With r2SCAN+rVV10, we obtain for monoclinic P21/c ZrO2 with 12.5% cation-site Gd doping and 3.12% of O sites vacant for charge compensation (stress-free, one quasi-random Zr28Gd4O62 cell) a mean strain-clamped static permittivity, electronic plus ionic of 19.6, a minimum principal static dielectric constant (clamped, constant strain) of 16.7, an intermediate principal component of the static permittivity tensor (clamped) of 20.2 and a greatest principal value of the static relative permittivity tensor at zero strain change of 21.8.

With r2SCAN, we obtain for monoclinic (P21/c) Hf0.5Zr0.5O2 with Ca on 3.12% of the cation sites and compensating vacancies on 1.56% of the O sites (clamped to the polar phase's (001) plane at +3% biaxial strain, in its own lowest orientation, one quasi-random Zr16Hf15CaO63 cell) (remark: not checked against measurements) a mean strain-clamped static permittivity, electronic plus ionic of 19.3, a static permittivity normal to the film at fixed strain, with its long axis in the film's plane and its twofold axis in the film's plane of 20.9, an orientationally averaged ε_∞ of 4.63, a minimum principal static dielectric constant (clamped, constant strain) of 16.5, an intermediate principal component of the static permittivity tensor (clamped) of 20.3 and a greatest principal value of the static relative permittivity tensor at zero strain change of 21.0.

With r2SCAN+rVV10, we obtain for polar orthorhombic (Pca21) HfO2 with In on 3.12% of the cation sites and Ta on 3.12% of the cation sites (stress-free, one quasi-random Hf30InTaO64 cell) a mean strain-clamped static permittivity, electronic plus ionic of 21.2, a static dielectric constant along the long a axis at fixed strain of 18.9, a clamped static relative permittivity along b of 23.0 and a clamped static relative permittivity along the polar axis c of 21.5.

With PBEsol, we obtain for tetragonal (P42/nmc) Hf0.5Zr0.5O2 with N on 1.56% of the anion sites and F on 1.56% of the anion sites (stress-free, one quasi-random Hf16Zr16O62NF cell) (remark: the same calculation in r2SCAN+rVV10 missed its lab check; functionals disagree widely) a mean strain-clamped static permittivity, electronic plus ionic of 69.1, a minimum principal static dielectric constant (clamped, constant strain) of 19.8, an intermediate principal component of the static permittivity tensor (clamped) of 74.4 and a greatest principal value of the static relative permittivity tensor at zero strain change of 113.1.